compound & system & functional & remark & result \\
\hline
gaseous MoCl(CO)2 & name: dicarbonylchloromolybdenum & ωB97M-V//ωB97X-D3(BJ) & - & Mo(4d) character of the attached electron's orbital at the anion's equilibrium geometry 53 %; O(2p) character of the attached electron's orbital at the anion's equilibrium geometry 21 %; C(2p) character of the attached electron's orbital at the anion's equilibrium geometry 18 %; Cl(3p) character of the attached electron's orbital at the anion's equilibrium geometry 4 %; excess-electron orbital RMS radius (optimised anion) 1.8 angstrom \\
gaseous MoH2Cl & name: chlorodihydridomolybdenum & ωB97M-V//ωB97X-D3(BJ) & - & Mo(4d) character of the attached electron's orbital at the anion's equilibrium geometry 78 %; Cl(3p) character of the attached electron's orbital at the anion's equilibrium geometry 9 %; Mo(5s) character of the attached electron's orbital at the anion's equilibrium geometry 8 %; excess-electron orbital RMS radius (optimised anion) 1.5 angstrom \\
gaseous MoBr2(CO)4 & name: dibromotetracarbonylmolybdenum & ωB97M-V//ωB97X-D3(BJ) & - & Mo(4d) character of the attached electron's orbital at the anion's equilibrium geometry 55 %; Br(4p) character of the attached electron's orbital at the anion's equilibrium geometry 19 %; O(2p) character of the attached electron's orbital at the anion's equilibrium geometry 13 %; C(2p) character of the attached electron's orbital at the anion's equilibrium geometry 10 %; excess-electron orbital RMS radius (optimised anion) 2.1 angstrom \\
gaseous Mo(C6H6)(CO) & name: (benzene)(carbonyl)molybdenum & ωB97M-V//ωB97X-D3(BJ) & - & Mo(4d) character of the attached electron's orbital at the anion's equilibrium geometry 43 %; C(2p) character of the attached electron's orbital at the anion's equilibrium geometry 39 %; O(2p) character of the attached electron's orbital at the anion's equilibrium geometry 12 %; added-electron orbital character not attributable to occupied free-atom shells (geometry-optimized anion) 6 %; excess-electron orbital RMS radius (optimised anion) 2.0 angstrom \\
gaseous MoH(CO) & name: carbonylhydridomolybdenum & ωB97M-V//ωB97X-D3(BJ) & a ground state's spin is unsure & Mo(4d) character of the attached electron's orbital at the anion's equilibrium geometry 44 %; C(2p) character of the attached electron's orbital at the anion's equilibrium geometry 33 %; O(2p) character of the attached electron's orbital at the anion's equilibrium geometry 20 %; excess-electron orbital RMS radius (optimised anion) 1.7 angstrom \\
gaseous Mo(PhEt)(CO) & name: carbonyl(ethylbenzene)molybdenum & ωB97M-V//ωB97X-D3(BJ) & - & Mo(4d) character of the attached electron's orbital at the anion's equilibrium geometry 42 %; C(2p) character of the attached electron's orbital at the anion's equilibrium geometry 39 %; O(2p) character of the attached electron's orbital at the anion's equilibrium geometry 12 %; added-electron orbital character not attributable to occupied free-atom shells (geometry-optimized anion) 6 %; excess-electron orbital RMS radius (optimised anion) 2.0 angstrom \\
gaseous Mo(O)H & name: hydridooxomolybdenum & ωB97M-V//ωB97X-D3(BJ) & a ground state's spin is unsure & Mo(4d) character of the attached electron's orbital at the anion's equilibrium geometry 54 %; O(2p) character of the attached electron's orbital at the anion's equilibrium geometry 25 %; added-electron orbital character not attributable to occupied free-atom shells (geometry-optimized anion) 21 %; excess-electron orbital RMS radius (optimised anion) 1.8 angstrom \\
gaseous MoMeF5 & name: pentafluoro(methyl)molybdenum & ωB97M-V//ωB97X-D3(BJ) & - & Mo(4d) character of the attached electron's orbital at the anion's equilibrium geometry 68 %; F(2p) character of the attached electron's orbital at the anion's equilibrium geometry 23 %; added-electron orbital character not attributable to occupied free-atom shells (geometry-optimized anion) 5 %; excess-electron orbital RMS radius (optimised anion) 1.3 angstrom \\
gaseous MoF5(NHtBu) & name: (tert-butylamido)pentafluoromolybdenum & ωB97M-V//ωB97X-D3(BJ) & - & Mo(4d) character of the attached electron's orbital at the anion's equilibrium geometry 68 %; F(2p) character of the attached electron's orbital at the anion's equilibrium geometry 24 %; added-electron orbital character not attributable to occupied free-atom shells (geometry-optimized anion) 6 %; excess-electron orbital RMS radius (optimised anion) 1.4 angstrom \\
gaseous Mo(NtBu)(NH2)2 & name: diamido(tert-butylimido)molybdenum & ωB97M-V//ωB97X-D3(BJ) & - & Mo(4d) character of the attached electron's orbital at the anion's equilibrium geometry 63 %; Mo(5s) character of the attached electron's orbital at the anion's equilibrium geometry 34 %; excess-electron orbital RMS radius (optimised anion) 1.8 angstrom \\